| Crystal | Symmetry | Case | Functional | Remark | Result |
|---|---|---|---|---|---|
| YGe | Pnma | Sb substituting for Ge, 1 in 16 | LDA | - | density of states within about 0.4 eV of the Fermi level 0.498 states/eV per atom |
| (010)-oriented Au3CaSn3 surface | P2_1/m, #11 | 4.7 Å thick film | r2SCAN | - | surface energy 0.58 J/m2 |
| Ga3InP2Sb2 | P-4m2, #115 | neutral In-on-Ga antisite defect (next to 4 Sb), 32-site supercell, all Δμ = 0 relative to the elemental phases | PET-OMAD-S (machine-learned potential) | - | formation energy 0.38 eV |
| (11-20)-oriented Be2Se5Zn3 surface | R3m, #160 | 7.7 Å thick film | sX-LDA | - | theoretical band gap 3.13 eV |
| (11-20)-oriented GaN2NiTi4 surface | P-6m2, #187 | 4.4 Å thick film | r²SCAN+rVV10 | - | work function 3.63 eV |
| LuBiO4 | P2/c | (010) surface, 10.8 Å film | PBEsol | doubtful: the cells may differ in a second way, such as a distortion that only some of them made, so their differences needn't come from the stated change | theoretical band gap 0.91 eV |
| As3Fe2Ti4 | - | (010)-oriented film, thickness ≈ 11 Å, indexed as {10-10} in the underlying hexagonal cell, Nb substituted for the outermost Ti | optPBE-vdW | - | density of states within about 0.2 eV of the Fermi level 0.813 states/eV per atom; spin polarisation near the Fermi level -31.69 %; largest spin moment on one atom 2.274 μB |
| LaIrPdAs2 | P4/nmm | Sn substituting for As (5-fold site), 1 in 16 | HSE06 | doubtful: it includes the strain energy of another functional's geometry | substitution energy 0.54 eV |